Computed values

According to r²SCAN, tetragonal Mg₅CuAu₄ in No. 123 has a shear modulus of 34.3 GPa, a Young's modulus of 91.3 GPa, a Poisson ratio of 0.33, a density of 9.47 g/cm³, a hydrostatic bulk modulus of 89.2 GPa and a universal anisotropy index of 2.6.
According to r²SCAN, AgS in P63/mmc has a mean Bader charge (Ag) of 0.45 e and a mean Bader charge (S) of -0.45 e.
At the r²SCAN level, tetragonal CaNiGe₂Si in No. 107 shows a colour CIELAB (L*) of 77, a colour CIELAB (a*) of 1, a colour CIELAB (b*) of -5 and a colour CIELAB (C*) of 5.
According to r²SCAN, rhombohedral Rh₃IrB₃ in No. 148 has a mean Bader basin volume (Rh) of 14.3 Å³, a mean Bader basin volume (Ir) of 15.2 Å³ and a mean Bader basin volume (B) of 6.3 Å³.
According to r2SCAN+U, rhombohedral PbCu₂MnCl₆ in No. 148 has a volume of 24 Å³ per atom.
According to r²SCAN, tetragonal TaCuSn₂ in No. 129 has an interband ε2 (3 eV) of 19 and an interband ε2 (5 eV) of 15.
According to HSE06, Ca3Si4 in P63/m has a calculated least direct gap of 0.80 eV and a calculated band gap with spin-orbit coupling of 0.72 eV. Measurements on Ca3Si4 (P63/m) find a band gap of 0.63 eV (indirect; film composition close to Ca3Si4).
According to r²SCAN, AuZn2 in Pnma has a width of hyperbolic range of 0.00 eV and a mean interband ε2 from 800 to 2500 nm of 35.
According to r²SCAN, tetragonal La₂Ni₄AuSi₃ in No. 115 has a mean Bader basin volume (La) of 19.9 Å³, a mean Bader basin volume (Ni) of 14.4 Å³, a mean Bader basin volume (Au) of 20.5 Å³ and a mean Bader basin volume (Si) of 16.4 Å³.
According to r2SCAN+U+rVV10, KCr2Cl6 in P-31m has a nearest neighbours (Cr–Cl) of 2.42 Å and a nearest neighbours (K–Cl) of 3.07 Å.
At the r2SCAN+rVV10 level, Sb3Te2Se2 in C2/m shows an elastic constant (C46) of -2.2 GPa.
According to HSE06, rhombohedral Mg₂Pt₃O₈ in No. 166 has a calculated band gap of 3.5 eV.
According to r2SCAN+rVV10 shifted to the HSE06 gap, AuGaI3Br in P1 has a refractive index at 589 nm (at 42° from a) of 2.10, a refractive index at 589 nm (at 15° from c) of 2.19 and a refractive index at 589 nm (at 42° from b) of 2.33.
At the r²SCAN level, La2Pt5B in I4mm shows a states at the Fermi level per eV per atom of its element (La 5d) of 0.16, a states at the Fermi level per eV per atom of its element (La 4f) of 0.034, a states at the Fermi level per eV per atom of its element (Pt 5d) of 0.15 and a states at the Fermi level per eV per atom of its element (B 2p) of 0.22.
According to r²SCAN, trigonal Zr₄CBi₂N in No. 164 has a volume of 19 Å³ per atom.
At the r²SCAN level, triclinic Gd₄Zr₃O₁₂ in No. 2 shows a bulk modulus of 166 GPa.
At the r²SCAN level, cubic AgNi₂S₄ in No. 227 shows an absorption of a small sphere in water (400 to 700 nm) of 21 μm²/μm³ and an absorption of a small sphere in water (700 to 1350 nm) of 6.9 μm²/μm³.
At the r2SCAN+rVV10 level, monoclinic CsRbReS₄ in No. 11 shows an energy of formation of -1.0 eV per atom.
According to r²SCAN, the 121Sb Mössbauer parameters of monoclinic Ba₂Pd₆AgSb in No. 12 has an isomer shift against InSb (Sb) of 1.80 mm/s, a quadrupole coupling (Sb) of 5.71 mm/s, a field gradient Vzz (Sb) of -13.0 ×10²¹ V/m² and a field gradient's asymmetry (Sb) of 0.37.
According to r²SCAN, cubic FeCoNiAl in No. 216 has a mean Bader basin volume (Fe) of 11.1 Å³, a mean Bader basin volume (Co) of 14.8 Å³, a mean Bader basin volume (Ni) of 15.0 Å³ and a mean Bader basin volume (Al) of 5.9 Å³.
At the r²SCAN level, Sc3Zr2 in R-3m shows a states at the Fermi level of 1.33 per eV per atom.
According to r2SCAN+rVV10, tetragonal Y₅ZnTe₄ in No. 87 has a mean Bader charge (Y) of 1.64 e, a mean Bader charge (Zn) of -2.16 e and a mean Bader charge (Te) of -1.51 e.
According to r²SCAN, tetragonal HfNbSn in No. 139 has a mean interband ε2 from 800 to 2500 nm of 35.
According to r2SCAN+rVV10, rhombohedral KScSe₂ in No. 166 has an energy above hull of 0.0 meV/atom, a cohesive energy of 4.53 eV/atom and a density of 3.91 g/cm³.